Computed values

Zr3AlN (space group Cmcm) by DFT (r2SCAN) => E_f -1.09 eV/atom
Mg2Cd (space group Pnma) by DFT (r2SCAN) => net magnetic moment μ 0.00 Bohr magnetons per atom
orthorhombic PbO by DFT (r2SCAN) => ε_∞ 6.21
K2SbF5 (space group Cmcm) by r2SCAN, of the electrons alone, at long wavelengths => birefringence Δn 0.065, index of refraction (n) 1.530
LiNi (space group P-6m2) by DFT (r2SCAN) => resistivity ρ at 300 K 5.7 μΩ-cm
PdGeS (space group R3) by GLLB-SC => computed difference between the direct and fundamental band gaps (GLLB-SC) 0.43 eV
SrCaN (space group P3m1) by optB86b-vdW => V/N 25.9 A^3/atom
Ta2WOs (space group P4/mmm) by phonons alone in PBEsol, at 300 K => electron MFP at room temperature 19.3 nm
Zr5Si3S (space group P63/mcm) by PBEsol, from the Fermi surface => mean intraband plasma frequency 2.71 eV
Ba3WO5Cl2 (space group Imm2) by r2SCAN+rVV10 => computed band gap volume deformation potential 1.73 eV, dE_g/dP -39.3 meV per GPa, computed direct-gap volume deformation potential a_V 1.73 eV
Bi2S2IBr (space group P21/m) by HSE06+D3 => net magnetic moment μ 0.00 Bohr magnetons per atom
Ca3AlSb3 (space group Pnma) by DFT (r2SCAN) => E_f -1.02 eV/atom
Ca2Hg3Zn2F10 (space group P-1) by r2SCAN with independent particles and HSE06's gap, at 589 nm => optical birefringence at λ = 589 nm (provided ħω is below the direct bandgap) 0.629, refractive index at 589 nm (for photon energies below the direct gap) 1.99
YAgAl2 (space group R-3m) by DFT (r2SCAN) => net magnetic moment μ 0.00 Bohr magnetons per atom
Ba2ZnO2Br2 (space group C2/m) by an optimally tuned hybrid (PBE-based, with a spin-orbit correction) => computed direct–fundamental bandgap difference (optimally tuned hybrid functional) 0.00 eV
GeWO4 (space group Cc), start: r²SCAN by GW (G₀W₀@r2SCAN) => computed band gap E_g 2.31 eV
HfTi2S6 (space group P21/m) by hybrid DFT (HSE06) => computed band gap E_g 1.03 eV
BN (space group P63mc) by optB86b-vdW => density 2.31 g/cc; vs lab value: BN (cubic, F-43m): density 3.49 g/cm³ (polycrystal, compact pressed at 2440 C, no residual graphitic BN, water immersion)
NaLi4ReO6 (space group C2) by DFT (r2SCAN) => max(⟨m_e*⟩, ⟨m_h*⟩) 4.45 m_0, ⟨m*⟩(heavier carrier)/⟨m*⟩(lighter carrier) 1.85
Ba7Be2O6Te3 (space group R-3m) by DFT (r2SCAN) => net magnetic moment μ 0.00 Bohr magnetons per atom
Y2ZnGe2 (space group P4/mbm) by DFT-PBEsol => PBEsol orientation-averaged coefficient of linear thermal expansion α at room temperature in the full quasiharmonic approximation 16.4 ppm/K, PBEsol percentage of the other modes' thermal expansion cancelled at room temperature by phonons that stiffen on expansion 0.0 %, mean linear CTE mismatch vs 21 × 10⁻⁶/K at room temperature (PBEsol) 6.1 ppm/K
CsAsO2 (space group Pc) by r2SCAN+rVV10 => V/N 21.9 A^3/atom
Nb2O5 (space group I-4) by DFT (r2SCAN) => net magnetic moment μ 0.00 Bohr magnetons per atom
BaYInTe3 (space group C2/m) by DFT-PBE => V/N 37.1 A^3/atom